DFT results

bare W(110) against amorphous Si₃N₄ having 4.3 NH₂ and 4.3 NH sites per nm², initial uptake of Mo(CO)6 after the inhibitor 3-hexyne (100 Pa; a full layer wherever it stays), 10 Pa precursor partial pressure
functional: transition-state theory on optB88-vdW//r2SCAN+rVV10 (no better than guessing on published processes)
remark: r2SCAN+rVV10 missed its lab check on sticking probabilities; first steps on ideal surfaces, not a film's selectivity; one patch of a glass that a learned potential made; the slab has a lower form; this approach missed its lab check on selectivity; uptake on W(110) is rough
log10 of the uptake rate on W(110) over that on Si3N4 (150 °C): -22.1
log10 of the uptake rate on W(110) over that on Si3N4 (250 °C): -18.4